Calculated properties

Within r2SCAN+D3(BJ), Y<sub>2</sub>ZnGa<sub>3</sub> (P3m1) is found to have a D(E) averaged from about 0.4 eV below to about 0.4 eV above E<sub>F</sub> of 0.426 states/eV per atom.
Hf2ZrSnO8 (P-42m) was studied in HSE06, where its E<sub>f</sub> equals -3.16 eV/atom.
A neutral missing O atom (site 2 of 5) in NaBaScSi<sub>2</sub>O<sub>7</sub> (P2<sub>1</sub>/m) (24-atom cell, from the pure elements) was studied in r2SCAN, where its formation energy equals 6.19 eV.
A Ge dopant on an Al site (12-fold site) in Al<sub>3</sub>C (R-3m) (1 in 21) was studied in r2SCAN, where its unit cell dimension a equals 3.053 angstrom, its c lattice constant equals 19.78 angstrom, its mean dopant–neighbour distance over the 12 closest atoms equals 2.972 angstrom and its ΔV<sub>atom</sub>/V<sub>atom</sub> equals -0.190 %.
Within r2SCAN, an Ag dopant on a Cd site (site 3 of 3) in Cd<sub>3</sub>Ga<sub>2</sub>HfO<sub>8</sub> (P1) (1 in 6) is found to have a substitution energy of 2.81 eV.
A neutral missing Nb atom (site 1 of 4) in Ta<sub>2</sub>Nb<sub>4</sub>C<sub>3</sub> (Cm) (27-atom cell) was studied in HSE06, where its D(E) averaged from about 0.4 eV below to about 0.4 eV above E<sub>F</sub> equals 0.330 states/eV per atom.
The (010) surface plane of TiMo<sub>3</sub> (P2<sub>1</sub>/m) (4.4 Å film) was studied in PBEsol, where its surface energy equals 2.89 J m-2.
Within PBEsol, SrCaAu<sub>2</sub>In<sub>2</sub> (C2/m) is found to have a D(E) averaged from about 0.4 eV below to about 0.4 eV above E<sub>F</sub> of 0.547 states/eV per atom.
The (010) surface plane of Lu<sub>2</sub>Si<sub>2</sub>O<sub>7</sub> (P2<sub>1</sub>/c) (10.6 Å film) was studied in PBEsol, where its surface energy equals 1.12 J m-2.
Sn<sub>3</sub>GeS<sub>3</sub>Se<sub>5</sub> (P3m1) was studied in HSE06, where its computed largest gap near E<sub>F</sub> equals 0.734 eV and its computed E<sub>gap</sub> (HOMO-LUMO) equals 0.734 eV.
AgGa<sub>6</sub>Sn (P4/mmm) was studied in vdW-DF-cx, where its D(E) averaged from about 0.4 eV below to about 0.4 eV above E<sub>F</sub> equals 0.365 states/eV per atom.
Within optB88-vdW, an Al dopant on a Ge site in W<sub>3</sub>MoGe<sub>2</sub>Si<sub>6</sub> (C2/m) (16.7% Al) is found to have a D(E) averaged from about 0.4 eV below to about 0.4 eV above E<sub>F</sub> of 0.189 states/eV per atom.